At the r2SCAN level, Pb substituting for Sb in Sn2Sb2STe4 (space group P-3m1) (1 in 8) shows a calculated maximum gap around the Fermi energy of 0.214 eV and a calculated gap between the highest occupied and lowest unoccupied levels of 0.000 eV. According to vdW-DF-C09, the Ti₃TaSn₂(10-10) surface (space group P-3m1, no. 164) (slab thickness = 16.1 Å) has an electronic DOS in a window of about ±0.2 eV centered on the Fermi energy of 0.907 states/eV per atom. At the HSE06 level, Sc₂VAsO₈ (space group I-4m2, no. 119) shows a density of 4.077 g/cc, an average nearest-neighbor distance of 1.766 Å, a lattice parameter along the a axis of 6.765 Å, a unit-cell parameter c of 6.119 Å and a mean nearest-neighbour (NN) distance of scandium for a coordination number of 8 of 2.241 Å. According to PBEsol, BaSr₃In₄P₄ (space group I4mm, no. 107) has a polycrystalline longitudinal sound velocity of 3.831 km/s, a transverse elastic wave velocity in the polycrystal of 2.225 km/s and an elastic Debye temperature θ_D of 239.9 K. According to HSE12s, the BaBi₃(311) surface (space group Pm-3m, no. 221) (slab thickness = 9.1 Å) (remark: doubtful) has an electronic DOS in a window of about ±0.2 eV centered on the Fermi energy of 0.358 states/eV per atom. In experiments on MgSiO3 (enstatite, Pbca), the band gap is 8.8 eV (300 K, normal-incidence specular reflectance). According to TASK, high-pressure clinoenstatite (MgSiO3) (space group C2/c) has a calculated maximum gap around the Fermi energy of 7.309 eV and a calculated gap between the highest occupied and lowest unoccupied levels of 7.309 eV. According to PET-MAD-S 1.6 (machine-learned potential), a Br_I center in AgHgSI (space group P2₁2₁2₁, no. 19) (substituted fraction x = 1/8) has an energy of substitution of -0.3 eV. According to SevenNet-l3i5+D3(BJ) (machine-learned potential), LaY₂AlO₆ (space group R3, no. 146) has a bulk modulus B_0 of 149 GPa. At the r2SCAN level, a neutral Bi vacancy in LiSrBi (space group Pnma) (24-atom cell) shows a total spin magnetic moment of the cell of 1 μB and a maximum atom-resolved spin moment of 0.065 μB. According to r2SCAN, the Co₄Zn(110) surface (space group I4/m, no. 87) (slab thickness = 11.8 Å) has a γ_surf of 2.7 J/m^2. At the PBEsol level, cubic antiperovskite Ca₃SnO shows a formation energy of -1.7 eV/atom. According to SG4, a Hf_Y center (12-fold site) in Y₄O (space group Pm-3m, no. 221) (substituted fraction x = 1/32) has an electronic DOS in a window of about ±0.4 eV centered on the Fermi energy of 1.194 states/eV per atom. According to PBEsol+DMFT, TiAuAl (space group I4mm, no. 107) has a largest lasting magnetic moment of any d shell in the paramagnetic regime of 0.217 μB, a max. d-shell μ_inst of 1.663 μB and a quasiparticle mass enhancement of 1.218. At the HSE06 level, the Ba₅Ag(110) surface (space group P4/mmm, no. 123) (slab thickness = 11.7 Å) shows an electronic DOS in a window of about ±0.2 eV centered on the Fermi energy of 1.125 states/eV per atom. According to r2SCAN+D3(BJ), a neutral Se vacancy (3-fold site) in Sb10Se3 (space group R-3m) (52-atom cell, Sb-rich) has an E_f of 1.5 eV. According to PBEsol+DMFT, CoNi (space group Pnma) has a largest lasting magnetic moment of any d shell in the paramagnetic regime of 1.071 μB, a max. d-shell μ_inst of 1.690 μB and a quasiparticle mass enhancement of 2.591.